DFT results

| compound | space group | functional | remark | highest zone-center phonon [cm-1] |
|---|---|---|---|---|
| TiMnPtAl | F-43m | GGA-PBEsol | without LO-TO splitting | 326 |
| Hf2TiN | Immm | GGA-PBEsol | without LO-TO splitting | 644 |
| IrCoNi2Al4 | I4mm | GGA-PBEsol | without LO-TO splitting | 380 |
| AgAuSn | F-43m | GGA-PBEsol | without LO-TO splitting | 141 |
| BeZnTe2 | Cm | GGA-PBEsol | without LO-TO splitting | 470 |
| CoNi2Zn | I4/mmm | GGA-PBEsol | without LO-TO splitting | 285 |
| In2GeTe | I-42d | PET-OMat-S+D3(BJ) (machine-learned potential) | without LO-TO splitting | 236 |
| Zr8NO2 | P-3m1 | GGA-PBEsol | without LO-TO splitting | 551 |
| AgGa4Al3 | C2/m | SevenNet-0 (machine-learned potential) | doubtful: it relaxed to a cell whose proportions differ from the given one's by over 8%; without LO-TO splitting | 259 |
| WRhPt | Imm2 | GGA-PBEsol | without LO-TO splitting | 216 |
| Fe4Ni3 | R3m | PET-OMat-S (machine-learned potential) | without LO-TO splitting | 289 |
| Au2Ga2Sb | P63/mmc | PET-OMat-S (machine-learned potential) | without LO-TO splitting | 148 |
| Nb5Ru6Pd | Immm | PET-OMat-S (machine-learned potential) | without LO-TO splitting | 236 |
| InAl2BAs4 | R3m | GGA-PBEsol | without LO-TO splitting | 619 |
| Mg5Au3 | I4/mcm | GGA-PBEsol | without LO-TO splitting | 435 |
| La6NO5 | C2/m | GGA-PBEsol | without LO-TO splitting | 362 |
| TaTi2O6 | P-31m | SevenNet-0 (machine-learned potential) | without LO-TO splitting | 722 |
| NbTi2SiC4 | P3m1 | PET-OMAD-S (machine-learned potential) | without LO-TO splitting | 716 |
| Ga4AlP4As | I-4m2 | GGA-PBEsol | without LO-TO splitting | 447 |
| Ca2VIr3 | P63/mmc | PET-OMAD-S (machine-learned potential) | without LO-TO splitting | 281 |
| Mg2ScCu | I4/mmm | PET-OMat-S (machine-learned potential) | without LO-TO splitting | 249 |
| Ta4NbC5 | I4/m | SevenNet-l3i5 (machine-learned potential) | without LO-TO splitting | 607 |
| VGaO3 | Cmcm | MACE-MPA-0 (machine-learned potential) | not the ground state; without LO-TO splitting | 661 |
| Zr2AlSi2 | Immm | PET-OMAD-S (machine-learned potential) | without LO-TO splitting | 439 |